Simulation summary

## PbGe$_{9}$ in R3m
rVV10 results
density of states within about 0.2 eV of the Fermi level: 0.087 states/eV per atom

## LuIr in P63/mmc, +2.4% uniaxial strain along [0001]
r2SCAN+D3(BJ)+SOC results
density of states within about 0.2 eV of the Fermi level: 0.726 states/eV per atom
mean Fermi velocity: 3.856 10⁵ m/s
energy relative to the unstrained cell: 4.454 meV/atom
uniaxial stress, positive in tension: 2.720 GPa